First-principles data

Formula, Symmetry, System, Functional, Computed direct band gap [eV], expt.
θ-Al2O3, C2/m, -, LDA, 4.856, "Al2O3 (α, R-3c): band gap = 8.8 eV (direct)"
GaN, -, under biaxial strain of +3% in the (0001) plane, HSE06@PBE, 2.765, unstrained GaN (P63mc): band gap = 3.4 eV (bulk)
6H-SiC, -, under biaxial strain of +2.4% in the (112̄0) plane, LDA, 3.006, "unstrained SiC (3C, F-43m): smallest direct gap = 6.0 eV (298 K)"
rhombohedral ordered LiTa₀.₅Nb₀.₅O₃, No. 146, under an applied pressure of 10 GPa, HSE06@PBE, 5.965, -
SiGe, P63/mmc, +2.4% uniaxial strain along [11-20], GFN1-xTB (tight binding), 1.022, -
tetragonal PbGeO₂, No. 99, -, GW (G0W0@PBE), 2.079, -
tetragonal NaMgSb, No. 129, under biaxial strain of -3.6% in the (001) plane, PBE0@PBE, 2.383, -
rhombohedral Zn₃InGaO₆, No. 160, -, mBJ, 2.758, -